orthorhombic tin(IV) fluoride (SnF4) (space group Ccce, no. 68)
functional: r2SCAN+rVV10
monolayer EA: 5.96 eV
monolayer thickness t (top to bottom atomic plane): 2.20 Å
d_interlayer (bulk): 4.89 Å
distance of closest approach between atoms of different layers: 2.77 Å

InSnBr4Cl (space group C2/m)
functional: r2SCAN+rVV10
monolayer EA: 3.89 eV
monolayer thickness t (top to bottom atomic plane): 4.08 Å
d_interlayer (bulk): 5.99 Å
distance of closest approach between atoms of different layers: 3.41 Å

monoclinic NiPtSe4 (space group P2/m, no. 10)
functional: r2SCAN+rVV10
monolayer EA: 5.13 eV
monolayer thickness t (top to bottom atomic plane): 2.64 Å
d_interlayer (bulk): 5.07 Å
distance of closest approach between atoms of different layers: 3.30 Å

monoclinic BiGaAl2Se6 (space group C2/c, no. 15)
functional: r2SCAN+rVV10
monolayer EA: 3.56 eV
monolayer thickness t (top to bottom atomic plane): 3.24 Å
d_interlayer (bulk): 6.27 Å
distance of closest approach between atoms of different layers: 3.71 Å

orthorhombic ZrSnTe4 (space group Cmc21, no. 36)
functional: r2SCAN+rVV10
monolayer EA: 3.99 eV
monolayer thickness t (top to bottom atomic plane): 7.58 Å
d_interlayer (bulk): 8.22 Å
distance of closest approach between atoms of different layers: 3.87 Å

rhombohedral SnSiO3 (space group R-3, no. 148)
functional: r2SCAN+rVV10
monolayer EA: 1.90 eV
monolayer thickness t (top to bottom atomic plane): 4.38 Å
monolayer strain on release from the crystal: 0.0 %
d_interlayer (bulk): 6.99 Å
distance of closest approach between atoms of different layers: 3.76 Å

FeTaSe3 (space group P21/m)
functional: r2SCAN+rVV10
monolayer EA: 5.25 eV
monolayer thickness t (top to bottom atomic plane): 4.09 Å
monolayer strain on release from the crystal: 0.0 %
d_interlayer (bulk): 6.32 Å
distance of closest approach between atoms of different layers: 3.63 Å

tetragonal AgPb4O4Cl (space group P4/n, no. 85)
functional: r2SCAN+rVV10
monolayer EA: 2.68 eV
monolayer thickness t (top to bottom atomic plane): 5.73 Å
monolayer strain on release from the crystal: -0.7 %
d_interlayer (bulk): 6.25 Å
distance of closest approach between atoms of different layers: 3.29 Å

SrBi2Ta2O9 (space group Cmc21)
functional: r2SCAN+rVV10
monolayer EA: 2.18 eV
monolayer thickness t (top to bottom atomic plane): 12.51 Å
d_interlayer (bulk): 15.00 Å
distance of closest approach between atoms of different layers: 2.88 Å

monoclinic TlYI4 (space group C2/m, no. 12)
functional: r2SCAN+rVV10
monolayer EA: 3.87 eV
monolayer thickness t (top to bottom atomic plane): 3.61 Å
d_interlayer (bulk): 6.78 Å
distance of closest approach between atoms of different layers: 4.13 Å

monoclinic CrPTeS3 (space group C2/m, no. 12)
functional: r2SCAN+rVV10
monolayer EA: 4.71 eV
monolayer thickness t (top to bottom atomic plane): 3.63 Å
d_interlayer (bulk): 6.24 Å
distance of closest approach between atoms of different layers: 3.74 Å

C10H8MnN6O4S2 (space group P-1)
functional: r2SCAN+rVV10
monolayer EA: 3.99 eV
monolayer thickness t (top to bottom atomic plane): 4.41 Å
d_interlayer (bulk): 5.19 Å
distance of closest approach between atoms of different layers: 2.28 Å